Calculated properties

RhSi (Pnma), dissolved Fe, rich limits set by the pure elements or spontaneous vacancies, ignoring other compounds; optB86b-vdW on r2SCAN geometries (remark: the same calculation in r2SCAN missed its lab check; this route is in doubt); equilibrium activation energy of diffusion by Rh vacancies, from its most stable site (Rh-rich) 5.19 eV; equilibrium activation energy of diffusion by Rh vacancies, from its most stable site (Si-rich) 3.62 eV